DFT results

## TaPaBaS$_6$ (space group P$\bar{3}$1c, no. 163)
r2SCAN+rVV10 results
basal-plane hole effective mass: 1.4 m0
hole effective mass along [001]: 1.9 m0

## PuHgBr$_6$ (space group C2/m, no. 12)
r2SCAN+rVV10 results
hole effective mass along the b axis: 0.93 m0
[101] hole mass: 1.1 m0
[10$\bar{1}$] hole mass: 12 m0

## Ga$_4$LaNaS$_8$ (space group Fddd, no. 70)
DFT-r2SCAN results
hole effective mass along [001]: 0.89 m0
hole effective mass along [100]: 2.0 m0
hole effective mass along the b axis: 2.4 m0

## Cr$_3$AlMn$_2$S$_8$ (space group R$\bar{3}$m, no. 166)
DFT-r2SCAN results
basal-plane hole effective mass: 1.8 m0
hole effective mass along [001]: 9.2 m0

## olivine Co$_2$SiO$_4$
r2SCAN+U results
hole effective mass along the b axis: 10 m0
hole effective mass along [001]: 16 m0
hole effective mass along [100]: 25 m0

## VBe$_2$TlF$_8$ (space group R$\bar{3}$, no. 148)
r2SCAN+U results
basal-plane hole effective mass: 30 m0

## LaYCu2O2S2 (space group P4mm)
DFT-r2SCAN results
basal-plane hole effective mass: 0.90 m0
hole effective mass along [001]: 4.0 m0

## SnBa$_2$Te$_3$ (space group P$\bar{3}$m1, no. 164)
r2SCAN+rVV10 results
basal-plane hole effective mass: 2.1 m0
hole effective mass along [001]: 5.2 m0